Re-doped 2H-MoSe2 (P63/mmc) with 4.17% of Mo sites substituted (6.7×10²⁰ cm⁻³), ordered uncharged dopants in a bulk layered crystal, r2SCAN+rVV10-optimized lattice of the undoped material, spin-orbit effects ignored
functional: TASK on r²SCAN+rVV10 geometries
remark: not checked against measurements
band velocity at E_F normalised to the undoped value after correction for band folding by the dopant array: 1.02
Fermi-surface spectral weight of the unfolded band: 85 %
fraction of the band's weight on rhenium at the Fermi surface: 3.9 %
projected weight of the undoped band on the atom to be replaced, at the Fermi surface: 3.1 %

amorphous 2:1:1 indium-gallium-zinc oxide, O atom (bonded to 1 In, 1 Ga and 1 Zn at 1.88 to 2.19 Å), quenched, defect-free, sample ID 8
functional: r²SCAN with semicore states
remark: such values missed their lab check; a learned potential made the glass
¹⁷O C_Q: 4.05 MHz

α-cristobalite SiO2(101) with 4.9 single silanols per nm², N atom (bonded to 2 C and Al; accepting an H bond from O; one of 3 alike) of intact adsorbed Al(NEt2)3, coverage 0.61 per nm²
functional: r²SCAN ΔSCF on r²SCAN+rVV10 geometries
remark: not checked against measurements; at best metastable, as a reacted form is lower
core-level N 1s binding-energy shift (relative to N bonded to 2 C and Al in gaseous Al(NEt2)3): 0.04 eV
initial-state part of the N 1s shift (relative to N bonded to 2 C and Al in gaseous Al(NEt2)3): 0.65 eV
final-state (screening) part of the N 1s shift (relative to N bonded to 2 C and Al in gaseous Al(NEt2)3): -0.61 eV

bare TiN(100), C atom (bonded to H and C, and to Ti of the surface; one of 2 alike) of intact adsorbed C2H2, coverage 0.86 per nm²
functional: RPBE ΔSCF on r²SCAN+rVV10 geometries
remark: its lab check passed, but had no case like this
C 1s core-level binding energy (CLBE, Fermi-level reference, aligned to one measured peak): 282.35 eV

an extra Ga atom in amorphous La2Si2O7, charge +1, Fermi level at mid-gap, mean over cells' lowest sites
functional: HSE06 on r²SCAN geometries
remark: not checked against measurements; a learned potential made the glass
solution energy referenced to the isolated Ga atom: -2.18 eV

the (11-25)[1-100] symmetric tilt grain boundary in hcp Zr
functional: DFT (r2SCAN)
remark: not checked against measurements; r2SCAN puts another bulk phase lower; may depend on the cell's size; the boundary is a wide layer
ideal fracture energy referenced to plain, relaxed crystal surfaces: 3.21 J m⁻²

F-terminated Si0.5Ge0.5(100)-(2×1) surface with one F per dimer atom, etch step H(g) → H (on its neighbour Si), with the surface's Ge-Si parted (the first reaction of H• near the Ge-Si back bond of (*Si)2(*SiF)GeF), near the site: one Si atom starts bonded to Si at 2.35, Ge at 2.39, Ge at 2.40, Ge at 2.40 Å, 1.22 nm² cell
functional: HSE06-D3(BJ)//r²SCAN+rVV10
remark: not checked against measurements; one random arrangement of the alloy
E(product) − E(separated reactants): -1.10 eV

coordination of the C2H3O2⁻ anion to [Ru(C2H3O2)2(H2O)4]⁺ in water to yield neutral [Ru(C2H3O2)3(H2O)3] and release one H2O, ligand, in any protonation state: acetate
functional: r²SCAN-D4/SMD//B3LYP-D4 with 12 explicit outer waters
remark: the same calculation in ωB97M-V/SMD missed its lab check; the method's mean absolute error on like measurements is 2.9 log units
common logarithm of the equilibrium binding constant at 25 °C: 1.9

theta-Al2O3, oxygen divacancy (VO–VO), charge -1, spin 1/2, on the O site with 3 Al at a mean 1.83 Å and the O site with 3 Al at a mean 1.79 Å, about C1 symmetry, nucleus: Al with 3 O at 1.80 to 1.91 Å, 2.97 Å from the atom with the most spin
functional: DD-PBE0 on HSE06 geometries
quadrupole coupling constant C_Q(²⁷Al): -9.81 MHz
Voronoi atomic spin population ρ: 0.117 electrons

InGaZnO4 in the amorphous phase, In atom (bonded to 5 O; 3.77 Å from the defect) at interstitial H (charge +1; as a hydroxyl; nearest metals Ga at 2.3 Å, In at 2.5 Å, Zn at 2.5 Å, In at 2.8 Å and In at 3.4 Å)
functional: LAK on r²SCAN geometries
remark: such values missed their lab check, which had only other elements; a learned potential made the glass; includes a lasting rearrangement of the glass
¹¹⁵In quadrupolar coupling constant C_Q: -227 MHz

gaseous Co(NH2NH)(EtCp)
functional: PW6B95-D3(BJ)//ωB97X-D3(BJ)
energy of the quartet relative to the doublet: 24.5 kJ/mol

Be and Ge co-doped wurtzite GaN (25% and 25% of cation sites, respectively), fully relaxed, single Ga24Be12Ge12N48 SQS
functional: DFT-PBEsol
remark: not checked against measurements
a-axis length: 3.082 Å
c lattice parameter: 5.025 Å

substitutional Cu on an In site near the amorphous HfO2/amorphous In3GaZn2O8 interface, d = 0.6 Å from interface 2 into a-In3GaZn2O8, local coordination 6 × O
functional: hybrid DFT (HSE06)
remark: one site in one model
net spin magnetic moment in charge state -2: 0.00 μB
distance from the Cu atom to its nearest bonded neighbor, O, in the -2 charge state: 2.052 Å
Q(Cu) from IAO analysis, charge state -2: 0.75 e

GaAs, N–Se complex (NAs–SeAs), charge +1, atom: Ga with 1 N at 2.03 Å, 2 As at 2.48 Å and 1 Se at 2.65 Å, 2.0 Å from the defect
functional: PBEsol ΔSCF on r²SCAN geometries
remark: such values missed their lab check, which had only other elements; one k-point can split like atoms by about 0.3 eV
Ga 2p BE shift vs. pristine crystal: 0.76 eV

layered hexagonal (held flat) Al0.75Sc0.25N with Si on 4.17% of the cation sites and C on 4.17% of the anion sites, stress-free, one quasi-random Al34Sc12Si2C2N46 cell
functional: DFT (r2SCAN)
remark: not checked against measurements
a-axis length: 3.391 Å
c lattice parameter: 4.276 Å

YAG (Al5Y3O12) (Ia-3d), Ar interstitial (Ar_i)
functional: G0W0@r²SCAN + r²SCAN relaxation energies
remark: the carriers may be the host's own; a lower state may be missing; the guest may have taken a host atom's site; the host's gap may be too narrow; the carriers probably lie mostly on the host's atoms; a doubtful quasiparticle; not converged with the cell's size; not checked against measurements
(2+/0) defect level above the top of the valence band: 3.16 eV